Simulation summary

We ran rev-vdW-DF2+U on C10H22MnN4O16P4 [P-1] (remark: doubtful) and found that its hole conductivity effective mass (directional harmonic mean) is 7.411 mₑ.
When orthorhombic BeSiN2 [Pna21] is calculated with TASK, the hole conductivity effective mass (directional harmonic mean) is 0.824 mₑ.
When LiTlBr2Cl2 [Cm] is calculated with rev-vdW-DF2 (remark: doubtful), the hole conductivity effective mass (directional harmonic mean) is 1.124 mₑ.
When ordered Sn0.1Ge0.3Si0.6 [I-4m2] is calculated with MS1, the hole conductivity effective mass (directional harmonic mean) is 0.201 mₑ.
We ran vdW-DF-C09 on InGa6P5As2 [R3m] and found that its hole conductivity effective mass (directional harmonic mean) is 0.228 mₑ.
We ran TASK on ordered Ba0.75Ca0.25Se [P4/mmm] and found that its hole conductivity effective mass (directional harmonic mean) is 0.596 mₑ.
When ilmenite-type ZnTiO3 [R-3] (-0.5% uniaxial strain along [0001]) is calculated with LDA (remark: doubtful), the hole conductivity effective mass (directional harmonic mean) is 1.412 mₑ.
We ran r²SCAN+D3(BJ) on ZnO [P3m1] (+3.6% (0001) biaxial strain, out-of-plane dimension fixed) and found that its hole conductivity effective mass (directional harmonic mean) is 0.516 mₑ. As measured, unstrained ZnO (wurtzite, P63mc) has a hole mass of 0.59 m_e (single value).